{"compound": "Te diffusion along the Σ5 (210)[001] symmetric tilt grain boundary in fcc Ag", "method": "DFT (r2SCAN)", "remark": "this method missed its lab check; may depend on the cell's width", "energy barrier for migration along [001] of the pair formed by Te on an Ag site and an Ag vacancy [eV]": 0.48}
{"compound": "bond scission of adsorbed CH3C(CH2)CH3 that gives CH3CCH3* and CH2* on Si-terminated WSi2(112) with the tetragonal crystal structure", "method": "RPBE//rev-vdW-DF2", "forward barrier E_a,fwd, referenced to the adsorbed reactant [eV]": 1.58, "transition-state energy referenced to the vapor-phase reactant [eV]": 1.29}
{"compound": "amorphous In-Ga-Zn oxide (In:Ga:Zn = 3:1:2)", "system": "Zn atom (bonded to 4 O; 3.58 Å from the defect) at interstitial H (charge -1; as a hydroxyl; nearest metals Ga at 2.3 Å, In at 2.7 Å, In at 2.7 Å, Zn at 3.1 Å and In at 3.2 Å)", "method": "DFT (r2SCAN)", "remark": "not checked against measurements; a learned potential made the glass; metals trap two of the electrons, and in HSE06 such forms are almost never as stable as charge +1; includes a lasting rearrangement of the glass; without the cell's charged background, about 0.2 eV higher per unit of positive charge; with the core hole its sign may differ", "Zn 1s binding energy shift without final-state effects, relative to the Zn average in the defect-free film [eV]": 0.10, "Zn 1s binding energy shift without final-state effects, relative to the same atom in the absence of the defect [eV]": -0.11}
{"compound": "process NH2OH + Si(OH)3(CH2SiH3) → SiH3(CH3) + Si(OH)3(ONH2) in the aqueous phase", "system": "1 mol dm⁻³ in pure water, undissociated forms, no explicit solvent", "method": "r2SCAN-D4/SMD//B3LYP-D4", "remark": "checked against only a few measurements", "free energy of reaction ΔG_r (T = 25 °C) [kJ/mol]": -86.5}
{"compound": "bare monoclinic HfO2(-111)", "system": "surface Hf atom (bonded to 6 O, and to S of the adsorbate; 1.1 Å below the adsorbate-free surface's top heavy atom) beside intact adsorbed H2S, coverage 0.76 per nm²", "method": "HSE06 ΔSCF on r2SCAN+rVV10 geometries", "remark": "its lab check passed, but had no case like this; at best metastable, as a reacted form is lower; less sure for a transition metal in a compound", "Hf 4f7/2 core-level shift with respect to the substrate line [eV]": 0.25}
{"compound": "BaCuSn2", "space_group": "Cmcm", "system": "r2SCAN structure, axes c < a < b", "method": "r2SCAN + SOC + Boltzmann transport with a constant relaxation time", "remark": "the same calculation in r2SCAN missed its lab check on Hall coefficients for a constant mean free path; so anisotropic that a polycrystal's value can lie far from the mean", "normal Hall coefficient at 295 K (low field along a, negative for n-type conduction) [×10⁻¹⁰ m³/C]": 5.04, "initial slope dρ_H/dB of the ordinary Hall resistivity for B ∥ b at 295 K (negative if electron-like) [×10⁻¹⁰ m³/C]": -2.09, "ordinary Hall resistivity per unit field ρ_H/B at 295 K for weak B along c (negative for electron-like conduction) [×10⁻¹⁰ m³/C]": -0.786, "295 K ordinary Hall coeff. (low field, avg. over directions, − for electrons, + for holes) [×10⁻¹⁰ m³/C]": 0.724}
{"compound": "amorphous SiO2 surface bearing 4.1 OH per square nanometre", "system": "etch step (*O)3SiF + H2O(g) → (*O)2SiF(OH) + *OH (H2O breaking the Si-O back bond), one Si at the site coordinated before the step to F at 1.58 Å and O at 1.60, 1.61 and 1.64 Å, 1.45 nm² simulation cell", "method": "rev-vdW-DF2//r2SCAN+rVV10", "remark": "not checked against measurements; one patch of a glass that a learned potential made; one site of one small amorphous model; the reference surface relaxed to a lower form; the surface is metastable, as it has a lower form", "ΔE_ads before reaction (negative if bound) [eV]": -0.64, "product energy with respect to the separated reactants [eV]": -1.39, "ΔE_rxn (separated reactants → product, most favourable site found) [eV]": -1.45}
{"compound": "gaseous SiH3I", "method": "PBE0-D3(BJ)", "electric dipole moment [D]": 1.17, "orbital energy of the HOMO, ε_HOMO [eV]": -7.75, "calculated frontier orbital energy gap [eV]": 6.81, "ZPVE [kJ/mol]": 66.1, "absolute entropy at 298 K and standard pressure [J/(mol K)]": 271}
{"compound": "CH(ads) → C(ads) + H(ads) on Mo(321)", "method": "optB88-vdW//rev-vdW-DF2", "remark": "the same calculation in rev-vdW-DF2 missed its lab check", "forward barrier E_a,fwd, referenced to the adsorbed reactant [eV]": 0.80}
{"compound": "melt-quenched amorphous InGaZnO4 (quench rate 270 K/ps)", "system": "O atom (bonded to 1 In, 1 Ga and 1 Zn; 3.44 Å from the defect) at an O vacancy (charge +2; the missing O was bonded to 3 In and 1 Zn; nearest metals In at 1.8 Å, Zn at 2.2 Å, In at 2.4 Å, In at 2.6 Å and Zn at 3.3 Å)", "method": "DFT (r2SCAN)", "remark": "not checked against measurements; a learned potential made the glass; includes a lasting rearrangement of the glass; without the cell's charged background, about 0.2 eV higher per unit of positive charge; with the core hole its sign may differ", "O 1s binding energy shift without final-state effects, relative to the O average in the defect-free film [eV]": 0.04, "O 1s binding energy shift without final-state effects, relative to the same atom in the absence of the defect [eV]": 0.15}
{"compound": "an isolated pair of neutral Ar and Se atoms", "system": "lowest electronic state found, classical scattering by the repulsive part of the potential, by centre-of-mass energy", "method": "scalar-relativistic LDA", "remark": "not checked against measurements", "σ_MT(E = 100 eV) [Å²]": 3.87, "σ_MT(E = 300 eV) [Å²]": 2.28, "σ_MT(E = 1000 eV) [Å²]": 1.11, "σ_MT(E = 3000 eV) [Å²]": 0.537}
{"compound": "rutile-type TiO2 with 2 substitutional Al on the Ti sublattice and 1 vacancy on the O sublattice per 8-formula-unit cell", "system": "most stable candidate in the search, +2% biaxially strained (100) layer with P1 symmetry", "method": "DFT-PBEsol", "remark": "not checked against measurements", "frequency of the lowest optical mode at Γ in the 23-atom cell without LO-TO splitting [cm^-1]": 74, "highest Γ-point optical phonon frequency (23-atom cell, without LO-TO splitting) [cm^-1]": 837}
{"compound": "beta-Si3N4", "space_group": "P6_3/m", "system": "hafnium–magnesium defect pair (Hf_{Si}–Mg_{Si}), charge 0, C1 symmetry, local vibrational mode: the 4th highest of 4, mostly of atoms other than the defect's Mg, in a phonon gap", "method": "DFT (r2SCAN)", "remark": "its lab check passed, but had no case like this; may lie within the host's longitudinal optical band", "harmonic wavenumber [cm^-1]": 756}
{"compound": "rutile-type TiO2 with 2 substitutional Sc on the Ti sublattice and 1 vacancy on the O sublattice per 12-formula-unit cell", "system": "lowest-energy config. found, stress = 0, SG Pm, ideal rutile axes a ≤ b", "method": "r2SCAN+rVV10", "remark": "this method missed its lab check; the rutile cell can't hold a distortion that may lower it; the cell is polar, so this may be a frozen ferroelectric's response; undoped rutile TiO2 comes out much too soft", "soft-mode frequency ω_s in the a direction [cm^-1]": 202, "soft-mode frequency ω_s in the b direction [cm^-1]": 202, "soft-mode frequency ω_s in the c direction [cm^-1]": 89, "fraction of the a-axis ionic permittivity due to the soft mode": 0.19, "proportion of the ionic dielectric response along b arising from the soft phonon": 0.19, "fractional soft-mode contribution to ε_ion along c": 0.36}
{"compound": "amorphous Al2O3 with 7.2 OH per nm²", "system": "O atom (bonded to C and Si, and to Al of the surface) of intact adsorbed SiMe3(OEt), coverage 0.90 per nm²", "method": "PBEsol ΔSCF on r2SCAN+rVV10 geometries", "remark": "its lab check passed, but had no case like this; one small patch, and a learned potential made the glass; the surface is metastable, as it has a lower form", "O 1s core-level binding energy (CLBE, from the surface's pre-adsorption vacuum level, aligned to one measured peak) [eV]": 538.40, "O 1s core-level shift with respect to the substrate line [eV]": 2.36}
{"compound": "one P atom filling a single Si vacancy in the top atomic layer of the Si-terminated (011) facet of PtSi", "system": "lattice constants ordered b < a < c", "method": "r2SCAN+rVV10 on rescaled rev-vdW-DF2 geometries", "remark": "the same calculation in rev-vdW-DF2 missed its lab check on pure metals", "substitutional impurity formation energy (μ_P set by gaseous PH3 minus 3/2 H2, μ_Si by bulk solid Si) [eV]": -0.21, "ΔE_seg (this site minus the equivalent site at 5.1 Å depth) [eV]": -1.10}